Simulation summary

orthorhombic Rb₂TlBr₃ (010) surface (space group Immm), 10.1-Å-thick slab | TM (remark: doubtful: it includes the strain energy of another functional's geometry) | surface energy 0.13 J/m²
monoclinic Ti₂Pd₅ (001) surface (space group C2/c), 10.6-Å-thick slab | r2SCAN meta-GGA | surface energy 1.86 J/m²
tetragonal Zr₂TiCu (110) surface (space group P4/mmm), 8.7-Å-thick slab | r2SCAN+D3(BJ)-ATM | surface energy 1.94 J/m²
WNi2 (space group Immm), (110) surface, 6.4 Å film | DFT (PBEsol) | surface energy 2.73 J/m²
MgNi4As2 (space group P42/mnm), (001) surface, 3.7 Å film | r2SCAN meta-GGA | surface energy 1.41 J/m²
tetragonal CrNi₄ (001) surface (space group I4/m), 3.4-Å-thick slab | r2SCAN+SOC | surface energy 2.21 J/m²
tetragonal TiTa (100) surface (space group P4/nmm), 11.4-Å-thick slab | SG4 | surface energy 2.25 J/m²
rhombohedral Ga₃B₂NP₄ (112̄0) surface (space group R3m), 5.2-Å-thick slab | DFT (PBEsol) | surface energy 0.98 J/m²
trigonal Ti₆Ta₂Mo (112̄0) surface (space group P3̄), 11.8-Å-thick slab | r2SCAN meta-GGA | surface energy 2.25 J/m²
rhombohedral barium fluosilicate (112̄0) surface (space group R3̄m), 14.4-Å-thick slab | HSE06 hybrid DFT | surface energy 0.26 J/m²
monoclinic pentamagnesium digallide (001) surface (space group C2/c), 6.8-Å-thick slab | MACE-MPA-0 (machine-learned potential) | surface energy 0.68 J/m²
Ta6CrRu (space group I4/mmm), (100) surface, 6.7 Å film | MACE-MPA-0 (machine-learned potential) | surface energy 2.44 J/m²
hexagonal ZnMoN₂ (112̄0) surface (space group P6₃mc), 5.8-Å-thick slab | DFT (PBEsol) | surface energy 2.69 J/m²
Cs2IrOCl5 (space group Cmcm), (001) surface, 17.3 Å film | DFT-LDA (remark: doubtful: it includes the strain energy of another functional's geometry) | surface energy 0.16 J/m²
tetragonal PuMn₂Si₂ (100) surface (space group I4/mmm), 7.6-Å-thick slab | CHGNet 0.3.0 (machine-learned potential) | surface energy 1.00 J/m²
KBH4 (space group P42/nmc), (001) surface, 9.8 Å film | DFT (PBEsol) | surface energy 0.12 J/m²
trigonal Pt₂AuTe₃ (0001) surface (space group P3̄m1), 10.2-Å-thick slab | r2SCAN meta-GGA | surface energy 0.24 J/m²
SrMgAg (space group P4/nmm), (100) surface, 4.5 Å film | DFT (PBEsol) | surface energy 0.64 J/m²
monoclinic La₂PdGe₂ (010) surface (space group C2/m), 6.6-Å-thick slab | vdW-DF3-opt1 (remark: doubtful: it includes the strain energy of another functional's geometry) | surface energy 1.36 J/m²
tetragonal Au₂Sn (101) surface (space group I4/mmm), 17.0-Å-thick slab | PET-OMat-S (machine-learned potential) | surface energy 0.55 J/m²
chalcopyrite Ga₀.₅Al₀.₅As (110) surface, 6.0-Å-thick slab | DFT-LDA (remark: doubtful: it includes the strain energy of another functional's geometry) | surface energy 0.94 J/m²
CdHgS2 (space group I-42d), (110) surface, 8.3 Å film | PET-OMat-S (machine-learned potential) | surface energy 0.24 J/m²
monoclinic HfTa₆Mo₂ (001) surface (space group C2/m), 9.4-Å-thick slab | r2SCAN meta-GGA | surface energy 2.76 J/m²
Sc3FeC4 (space group Immm), (100) surface, 5.0 Å film | HISS (remark: doubtful: it includes the strain energy of another functional's geometry) | surface energy 2.10 J/m²
trigonal ordered In₀.₅Al₀.₅P₀.₇₅As₀.₂₅ (112̄0) surface (space group P3m1), 4.0-Å-thick slab | DFT (PBEsol) | surface energy 0.61 J/m²
trigonal Pt₂In₃ (0001) surface (space group P3̄m1), 16.6-Å-thick slab | DFT-LDA (remark: doubtful: it includes the strain energy of another functional's geometry) | surface energy 1.23 J/m²
Ti2CSb (space group R-3m), (11-20) surface, 4.8 Å film | HISS (remark: doubtful: it includes the strain energy of another functional's geometry) | surface energy 1.92 J/m²
rhombohedral KO₃Br (112̄0) surface (space group R3m), 11.9-Å-thick slab | MS2 (remark: doubtful: it includes the strain energy of another functional's geometry) | surface energy 0.17 J/m²
tetragonal Cs₂NiH₄ (100) surface (space group I4/mmm), 6.1-Å-thick slab | MACE-MPA-0 (machine-learned potential) | surface energy 0.23 J/m²
orthorhombic AuAsTe (001) surface (space group Pnma), 8.6-Å-thick slab | mBEEF (remark: doubtful: it includes the strain energy of another functional's geometry) | surface energy 0.65 J/m²
ZrTiNbN3 (space group I4mm), (110) surface, 8.8 Å film | WC (remark: doubtful: it includes the strain energy of another functional's geometry) | surface energy 1.54 J/m²
tetragonal Ba₂MoO₄ (001) surface (space group I4/mmm), 6.7-Å-thick slab | HSE06 hybrid DFT (remark: doubtful: it includes the strain energy of another functional's geometry) | surface energy 0.44 J/m²